r2SCAN+rVV10 predicts that a surface O atom (bonded to 2 Hf, and to Si of the adsorbate; accepting an H bond from O; 0.3 Å below the adsorbate-free surface's top heavy atom) beside intact adsorbed SiF4 on aminated (001) surface of monoclinic HfO2 with 3.8 bridging NH2 and 3.8 bridging OH groups per nm² (adsorbed at an areal density of 0.95/nm²) (remark: the surface is metastable, as it has a lower form) has a length of the shortest oxygen–hafnium bond of 2.12 angstrom, a d_max(O–Hf) of 2.13 angstrom, an interatomic distance of the O-Si bond (substrate to adsorbate) of 1.71 angstrom and a H-bond distance as acceptor, measured to the H on the donor O of 1.70 angstrom.